Simulation summary

Within r²SCAN shifted to the HSE06 gap, trigonal O₆SrTeV in P-31c is found to have a refractive index at 589 nm (across c) of 2.02 and a refractive index at 589 nm (along c) of 1.86.